First-principles data

Compound  Space group  Theory  ΔHf [eV/atom]
Zr3InC  Pm-3m  PET-MAD-S 1.6 (machine-learned potential)  -0.70